Calculated properties

We ran DFT (r2SCAN) on orthorhombic CeIr5Ge2 (Immm) and found that its enthalpy of formation is -0.5 eV atom⁻¹.
When Ta10V2O7 (Amm2) is calculated with DFT (PBE), the enthalpy of formation is -1.4 eV atom⁻¹.
When Cs8Co2Se6I3 (Cm) is calculated with r2SCAN+rVV10, the enthalpy of formation is -1.2 eV atom⁻¹.
When Ca2TiO4 (I4/mmm) is calculated with r2SCAN+rVV10, the enthalpy of formation is -3.4 eV atom⁻¹.